Simulation summary

hexagonal Cu₃Ir (space group P6₃/mmc, #194) / DFT-HSE06 / theoretical E_gap: 0.00 eV
CaAlSi (space group I41md), (100) surface, 4.2 Å film / DFT-HSE06 (remark: doubtful) / theoretical E_gap: 0.28 eV; vs observed: bulk CaAlSi (phase not stated): band gap 0 eV (a metal, no gap)